compound & symmetry & system & method & remark & result \\
\hline
amorphous InGaZnO4 with 6.9 OH per nm² & - & O atom (in C3H8AlO2; bonded to C and Al, and to Ga of the surface) of the adsorbed product of the step O-AlMe(OiPr)* + H2O → O-Al(OH)(OiPr)* + CH4 (earlier: AlMe2(OiPr) monomer binds at O-H and loses Me as CH4), coverage 0.86 per nm² & HSE06 ΔSCF on r2SCAN+rVV10 geometries & not checked against measurements; one small patch, and a learned potential made the glass; the surface is metastable, as it has a lower form; the product may have lower forms & core-level O 1s binding-energy shift (relative to O bonded to C and Al in gaseous AlMe2(OiPr)) 0.37 eV \\
bare Pt(111) & - & O atom (in C5MoO5; bonded to C; O-C 1.16 Å; one of 3 alike) of the adsorbed product of the step Mo(CO)6 → Mo(CO)5* + CO*, coverage 0.94 per nm² & PBEsol ΔSCF on r2SCAN+rVV10 geometries & not checked against measurements; the program warned about the relaxation's electronic state; the product may have lower forms & core-level O 1s binding-energy shift (relative to O bonded to C in gaseous hexacarbonylmolybdenum, after adding the adsorbate-free surface's work function) -2.91 eV \\
clean (1̄11) face of ZrO₂ in the monoclinic phase & - & O atom (bonded to C, and to Zr of the surface; accepting an H bond from O) of intact adsorbed acetylacetone (enol), coverage 0.75 per nm² & PBEsol ΔSCF on r2SCAN+rVV10 geometries & not checked against measurements; at best metastable, as a reacted form is lower & core-level O 1s binding-energy shift (relative to O bonded to C in gaseous Hacac) -1.24 eV \\
amorphous form of In₂O₃ & - & O atom (neighbours In at 2.08 Å (which has 5 O), In at 2.14 Å (6 O), In at 2.18 Å (6 O), In at 2.41 Å (6 O)), defect-free, quenched sample 1 & HSE06 ΔSCF on r2SCAN geometries & not checked against measurements; a learned potential made the glass & core-level O 1s binding-energy shift (relative to its element's mean in the defect-free film) 0.79 eV \\
bare Al(111) slab & - & O atom (in ClMoO2; bonded to Mo, and to Al of the surface; one of 2 alike) of the adsorbed product of the step MoO2Cl2 → MoO2Cl* + Cl*, coverage 0.91 per nm² & PBEsol ΔSCF on r2SCAN+rVV10 geometries & not checked against measurements; not fully relaxed in its magnetic state; the product may have lower forms & core-level O 1s binding-energy shift (relative to O bonded to Mo in gaseous MoO2Cl2, after adding the adsorbate-free surface's work function) -4.38 eV \\
HfO₂/SiO₂ gate stack on Si(001) & - & O atom (bonded to 2 Si at 1.64 Å with an angle of 134°; 3.1 Å from the defect's centre; 0.8 Å into the amorphous SiO2 from the Si/SiO2 interface at the channel's upper face) at interstitial H (charge -1; 2.2 Å into the amorphous SiO2 from the Si/SiO2 interface at the channel's upper face) in a stack & PBEsol ΔSCF on HSE06 geometries & atoms' shifts narrowly missed their lab check; one small model of the interface; includes a wider rearrangement of the stack & core-level O 1s binding-energy shift (relative to the same atom without the defect) 0.04 eV; initial-state part of the O 1s shift (relative to the same atom without the defect) 0.05 eV; final-state (screening) part of the O 1s shift (relative to the same atom without the defect) -0.01 eV \\
cassiterite (tin dioxide) & - & V_Sn–Sb_Sn pair, charge -3, atom: O with 2 Sn at 1.92 to 1.95 Å, 2.2 Å from the defect & HSE06 ΔSCF on r2SCAN geometries & such values missed their lab check & core-level O 1s binding-energy shift (relative to the perfect crystal) -2.66 eV \\
simulation model 2 of a non-crystalline SiO₂ layer over non-crystalline InGaZnO₄ & - & O atom (bonded to 2 Si at 1.60 to 1.62 Å with an angle of 159°; 2.1 Å from the defect's centre; 2.5 Å into the amorphous SiO2 from the interface) at an O vacancy (charge 0; 0.4 Å into the amorphous SiO2 from the interface) in a stack & r2SCAN ΔSCF on HSE06 geometries & atoms' shifts narrowly missed their lab check; one small model of the interface; includes a wider rearrangement of the stack & core-level O 1s binding-energy shift (relative to the same atom without the defect) -0.73 eV \\
In-Ga-Zn oxide (amorphous, 2:1:2 metal atomic ratio) & - & O atom (neighbours In at 2.05 Å (which has 5 O), In at 2.08 Å (5 O), In at 2.15 Å (6 O)), defect-free, quenched sample 3 & HSE06 ΔSCF on r2SCAN geometries & not checked against measurements; a learned potential made the glass & core-level O 1s binding-energy shift (relative to its element's mean in the defect-free film) -0.30 eV \\
SiO₂ on polar 4H-SiC surfaces & - & O atom (bonded to 2 Si at 1.61 Å with an angle of 160°; 3.1 Å from the defect's centre; 4.1 Å into the amorphous SiO2 from the interface at the Si face (0001) of 4H-SiC) at a C dangling bond (backed by three Si, a C adatom over a second-layer C) with added F (charge 0; 1.1 Å into the amorphous SiO2 from the interface at the Si face (0001) of 4H-SiC) in a stack & HSE06 ΔSCF & atoms' shifts narrowly missed their lab check; one small model of the interface & core-level O 1s binding-energy shift (relative to the mean line inside the amorphous SiO2 without the defect) -0.38 eV \\
alpha-quartz SiO2 & P3221 & As on Si's site next to Ge on Si's site, charge +1, atom: O with 1 As at 1.68 Å and 1 Ge at 1.80 Å, 1.7 Å from the defect & r2SCAN ΔSCF & such values missed their lab check & core-level O 1s binding-energy shift (relative to the perfect crystal) 1.82 eV; initial-state part of the O 1s shift (relative to the perfect crystal) 2.63 eV; final-state (screening) part of the O 1s shift (relative to the perfect crystal) -0.81 eV \\
germanium & - & O_Ge, at the measured lattice, charge -2, atom: O with 2 Ge at 1.82 to 1.83 Å, part of the defect & PBEsol ΔSCF on r2SCAN geometries & such values missed their lab check; one k-point can split like atoms by about 0.3 eV & core-level O 1s binding-energy shift (relative to interstitial O at charge 0) -0.43 eV \\